SCAN+rVV10 gives Cs₂TeI₄ in I4/mmm, no. 139 a harmonic mean of the directional hole effective masses of 3.654 m0. DFT (LDA) gives MgCdZn₂O₄ (magnesium cadmium zinc oxide) in Amm2, no. 38 a harmonic mean of the directional hole effective masses of 0.452 m0. DFT-r2SCAN gives LiYSTe in R-3m, no. 166 a harmonic mean of the directional hole effective masses of 0.668 m0. DFT-r2SCAN predicts that Zr3PtS3Se5 in P3m1 has a harmonic mean of the directional hole effective masses of 0.294 m0. DFT (LDA) gives ordered Mg₀.₄Zn₀.₆O in Imm2, no. 44 a harmonic mean of the directional hole effective masses of 1.162 m0. DFT-PBEsol predicts that K₂TeBr₃Cl₃ in Cm, no. 8 has a harmonic mean of the directional hole effective masses of 1.465 m0. TASK gives ordered Sc₀.₅In₀.₅N in P-4m2, no. 115 a harmonic mean of the directional hole effective masses of 1.202 m0. DFT-PBEsol predicts that Cu₂LuLaO₂Te₂ in P4mm, no. 99 has a harmonic mean of the directional hole effective masses of 0.345 m0, an arithmetic mean of the Voigt and Reuss shear moduli of 22.25 GPa, a Young's modulus E in the Hill approximation of 61.12 GPa, a C11 of 161.6 GPa and a C12 of 48.11 GPa.